| Compound | Symmetry | System | Functional | Remark | Result |
|---|---|---|---|---|---|
| C on N's site with added H near the interface of Si3N4 on the polar faces of GaN | - | 6.0 Å from the Si₃N₄/N-face GaN(0001̄) interface (interface 2), on the GaN side | r2SCAN | one site in one model; not checked against measurements | binding energy relative to an isolated H atom (positive if bound) with the Fermi level at the valence band maximum of GaN 3.59 eV; H binding energy Eb (free-atom reference, positive if bound, EF at GaN midgap) 2.41 eV; Eb vs. free H atom (EF = Ec of GaN, > 0 if bound) 1.23 eV |
| hafnium(IV) silicate (HfSiO₄) | I4₁/amd, #141 | pair made of P at the Si position and a Si antisite on the Hf site (P_Si–Si_Hf), ground-state configuration in each charge state | DD-r²SCAN | not checked against measurements | charge-state +1 relaxation volume, Fermi level pinned to the valence band edge -12.1 Å3; relaxation volume (charge state +1, electron reservoir at the CBM) -8.2 Å3; change in formation energy per unit tensile biaxial strain in the (001) plane for charge state +1 with the Fermi level at the valence band maximum 407 meV/%; strain derivative of the defect formation energy for uniaxial stress along [100] (tensile strain positive), charge state +1, EF at the VBM, minimum over defect orientations 154 meV/%; maximum strain derivative of the defect formation energy over orientations, uniaxial tension along [100], charge state +1, Fermi level at the VBM 232 meV/% |
| monolayer h-BN | - | reaction H2O → OH* + H* (dissociative adsorption), computational cell spanning 1.35 nm^2 | transition-state theory on HSE06-D3(BJ)//r²SCAN+rVV10 | r2SCAN+rVV10 missed its lab check on barriers | log10(r/s⁻¹) per free site from the gas at 1 Torr and 100 °C -17.5; log10(r/s⁻¹) per free site from the gas at 1 Torr and 200 °C -13.4; log10(r/s⁻¹) per free site from the gas at 1 Torr and 300 °C -10.8; log10(r/s⁻¹) per free site from the gas at 1 Torr and 400 °C -8.9 |
| solid Sn(tBu)2(OAc)2 | - | 4 formula units per primitive cell of the P21/c molecular crystal | rev-vdW-DF2 | this method missed its lab check on differences between like compounds; melting and decomposition are ignored; this method overstates metal-organics' vapor pressures, on average over tenfold; this functional's sublimation energies depend on the pseudopotentials | log10 vapour pressure (Pa) at 25 °C -1.5; log10 vapour pressure (Pa) at 50 °C -0.1; log10 vapour pressure (Pa) at 100 °C 2.2; log10 vapour pressure (Pa) at 150 °C 4.0; sublimation temperature at 1 Torr vapor pressure 371 K |
| α-cristobalite SiO₂(101) with a single-silanol density of 4.9 nm⁻² | - | band of the Si-O stretch of OH bonded to Si (mixed with the bend of OH bonded to Si; motion of the slab's own bonds; 5 modes per cell) at the reacting site before the step O-H* + GaMe3 → O-GaMe2* + CH4, slab model with a cell area of 1.6 nm² | r²SCAN+rVV10 | such values missed their lab check in r2SCAN+rVV10 | mean harmonic wavenumber weighted by IR intensity 915 cm^-1; harmonic wavenumber after deuteration (H → D) 873 cm^-1 |
| the reaction ZrCp2Cl2* + AlI3* → ZrCp2Cl* + AlClI3* on Al-terminated D023-ZrAl3(110) | - | - | harmonic transition-state theory on optB88-vdW//rev-vdW-DF2 | the same calculation in rev-vdW-DF2 missed its lab check on barriers; only an estimate, as no saddle converged; further bonds break past the saddle | log10 of the backward rate constant in site⁻¹ s⁻¹ at 300 °C and unit coverages 12.7 |
| Sc substituting for Hf near the a-HfO₂/a-InGaZn₄O₇ interface | - | site in the amorphous HfO₂ film, 0.7 Å off interface 1, CN = 5 (O) | HSE06 | one site in one model; involves a charge at which the stack's own anions bond to each other; this method missed its lab check | ε(+1/-1) − E_VBM, a-InGaZn₄O₇ 1.53 eV; energy from the +1/-1 transition level up to the amorphous InGaZn₄O₇ CBM 0.95 eV; ε(+1/-1) − E_VBM, a-HfO₂ 1.25 eV; energy from the +1/-1 transition level up to the amorphous HfO₂ CBM 4.30 eV |
| wurtzite aluminium nitride | - | pair made of Mg at the Al position and Zr at the Al position (Mg_Al–Zr_Al), charge -1, spin 1/2, about Cs symmetry, nucleus: Mg with 4 N at 2.00 to 2.07 Å, part of the defect, 2.94 Å from the atom with the most spin | HSE06 | the isotropic part lacks core polarization | ²⁵Mg HFC principal component Aii (smallest in magnitude) 0.04 MHz; intermediate-magnitude principal value of the ²⁵Mg hyperfine tensor -0.20 MHz; ²⁵Mg principal hyperfine coupling constant of largest magnitude 0.45 MHz |